Computed values

compound & system & method & remark & energy of the transition state less that on the clean surface, both relative to the gas [eV] \\
\hline
the reaction Ru(Me-amd)2(CO)2* → Ru(Me-amd)(CO)2* + Me-amd* on Ru(10-15) precovered with 5.9 Al per nm² & 1.69 nm² cell, Me-amd: N,N'-dimethylacetamidinate & r2SCAN+rVV10//rev-vdW-DF2 & the same calculation in rev-vdW-DF2 missed its lab check on clean surfaces' barriers; DFT didn't follow the whole path; it binds differently on the clean surface & 1.67 \\
the reaction HCOOH* → HCO* + OH* on Mo(110) precovered with 1.7 C6H6 per nm² & 1.75 nm² cell & RPBE//rev-vdW-DF2 & the clean surface's cell may differ in width & 0.10 \\